## Cd2Zn2TeSe3 (#5)
r²SCAN+rVV10 and r²SCAN results
hole polaron effective mass: 0.51 m₀

## chalcopyrite silver aluminum selenide
r²SCAN results
hole polaron effective mass: 0.93 m₀